Simulation summary

C₈H₁₆N₂O₄ in P2₁/c, #14 / r2SCAN+rVV10 shifted to the HSE06 gap / refractive index at 589 nm (along a) 1.55 / refractive index at 589 nm (perpendicular to the ab plane) 1.63 / refractive index at 589 nm (along b) 1.68
Li3Cu2Ge2 in R-3m / r2SCAN / width of hyperbolic range 0.00 eV / mean interband ε2 from 800 to 2500 nm 29
YPt4CuAl2 in R-3m / r2SCAN / interband ε2 (3 eV) 10 / interband ε2 (5 eV) 6.9
La2ZnSi3 in Fmmm / r2SCAN / reflectance (450 nm) 39 % / reflectance (550 nm) 47 % / reflectance (633 nm) 47 % / reflectance (650 nm) 49 %
Y₃Ir₂Ga₉ in Immm, #71 / r2SCAN / reflectance (450 nm) 54 % / reflectance (550 nm) 54 % / reflectance (633 nm) 60 % / reflectance (650 nm) 59 %
Cs₂TeBr₄Cl₂ in I4/mmm, #139 / r2SCAN+rVV10 / bulk over shear modulus 1.77 / longitudinal sound speed 2.52 km/s / transverse sound speed 1.43 km/s / mean sound speed 1.59 km/s / Debye temperature 146 K / minimum lattice thermal conductivity 0.28 W/(m K)
Ti3Ni4Ga2 in P-3m1 / r2SCAN / electrons per atom (filled shells, Ga 4p) 2.8 / band centre from the Fermi level (filled shells, Ga 4p) -3.53 eV
Zr₅CuBi₃ in P6₃/mcm, #193 / r2SCAN / states at Fermi level with spin-orbit coupling 0.51 per eV per atom
CdRhTeO₆ in P3̄1c, #163 / HSE06 / computed band gap 1.62 eV
ZnCoGeO₄ in P4₁22, #91 / r2SCAN+U / mean Bader charge (Zn) 1.35 e / mean Bader charge (Co) 1.38 e / mean Bader charge (Ge) 2.51 e / mean Bader charge (O) -1.31 e
Mg₂Ru₇O₁₈ in P1̄, #2 / r2SCAN / volume 11.5 Å³ per atom
CsLuF₄ in Cmcm, #63 / r2SCAN / electrons per atom (filled shells, Cs 5p) 5.9 / band centre from the valence band top (filled shells, Cs 5p) -4.86 eV / electrons per atom (filled shells, Lu 5d) 1.0 / band centre from the valence band top (filled shells, Lu 5d) -2.74 eV / electrons per atom (filled shells, Lu 4f) 14 / band centre from the valence band top (filled shells, Lu 4f) -0.53 eV
CdFePa₂O₈ in I4̄, #82 / HSE06 / computed band gap 1.75 eV
Rb₃Li₂UBr₉ in P3̄m1, #164 / r2SCAN+U / field gradient Vzz (Li) 0.092 ×10²¹ V/m² / field gradient's asymmetry (Li) 0.00 / quadrupole coupling size (Li) 0.089 MHz / highest NQR line (Li) 0.044 MHz
Li₇CoN₄ in P4₂/nmc, #137 / r2SCAN / r2SCAN gap without the coupling 0.41 eV
Sr₃PdZn₃ in C2/m, #12 / r2SCAN / resistivity times mean free path along worst axis 41.7 ×10⁻¹⁶ Ω m²
Tl₃RuBr₂F₆ in C2/m, #12 / r2SCAN / field gradient Vzz (Ru) -2.65 ×10²¹ V/m² / field gradient's asymmetry (Ru) 0.34 / quadrupole coupling size (Ru) 29.5 MHz / highest NQR line (Ru) 8.65 MHz / field gradient Vzz (Br) 11.3 ×10²¹ V/m² / field gradient's asymmetry (Br) 0.16
SrBrCl in P2₁/m, #11 / r2SCAN+rVV10 / mean electron mass 0.38 electron masses
Nb₆VAl in Cmmm, #65 / r2SCAN / plasma frequency 4.09 eV / rms Fermi velocity 3.45 ×10⁵ m/s / resistivity times mean free path 11.1 ×10⁻¹⁶ Ω m² / lowest plasma frequency 3.52 eV / highest plasma frequency 5.02 eV / resistivity times mean free path along best axis 7.23 ×10⁻¹⁶ Ω m²
tetragonal sodium gadolinium tungstate in I4̄, #82 / r2SCAN / electron mass (in the ab plane) 1.7 m_e / electron mass (along c) 16 m_e
Ca3Pd3Zn2 in Cmcm / r2SCAN / mean Bader charge (Ca) 1.36 e / mean Bader charge (Pd) -1.29 e / mean Bader charge (Zn) -0.11 e
C12H17NS2 in P21 / r2SCAN+rVV10 / mean Bader charge (C) 0.01 e / mean Bader charge (H) 0.07 e / mean Bader charge (N) -1.13 e / mean Bader charge (S) -0.06 e
Y5Ir4In in P4/mmm / r2SCAN / states at the Fermi level per eV per atom of its element (Y 4d) 0.22 / states at the Fermi level per eV per atom of its element (Ir 5d) 0.41 / states at the Fermi level per eV per atom of its element (In 5s) 0.042 / states at the Fermi level per eV per atom of its element (In 5p) 0.43
KLi₂Pu₂O₇ in C2/m, #12 / r2SCAN / electron density of states mass 7.0 m_e / effective density of conduction states at 300 K 4.6e+20 per cm³ / distance to the next conduction band of its spin 0.18 eV / hole mass 4.1 m_e / hole density of states mass 5.6 m_e / effective density of valence states at 300 K 3.3e+20 per cm³